Simulation summary

Ag₂HgGeS₄ (I4̄2m), Sb at the Ge position (SbGe)
functional: r2SCAN with HSE06 band edges
number of singly occupied orbitals in the +1 charge state: 0.00
number of singly occupied orbitals in the 0 charge state: 1

Cs₂Te₂ (Pbam), missing Cs atom (VCs), in the growth that favours it most
functional: r2SCAN+rVV10 with HSE06 band edges
remark: further charges may be stable
defect formation energy ΔHD,q (q = 0, EF = EV): 0.77 eV
defect formation energy ΔHD,q (q = -1, EF = EV): 1.22 eV

(Ga₀.₈₇₅Sc₀.₁₂₅)₂O₃ (C2/m), randomly mixed alloy
functional: DFT-r2SCAN
average nearest-neighbor distance d(Ga–O): 1.94 Å
average nearest-neighbor distance d(Sc–O): 2.05 Å

half-Heusler yttrium platinum antimonide, O at the Sb position (OSb)
functional: r2SCAN with HSE06 band edges
zero-phonon line for electron capture in charge state 0: 0.56 eV
lattice relaxation energy for electron capture by the 0 charge state: 0.11 eV
photoluminescence peak energy for radiative recombination of a conduction-band electron with the defect in charge state 0: 0.45 eV
luminescence band width at 300 K for capture of an electron by the defect with charge 0: 0.18 eV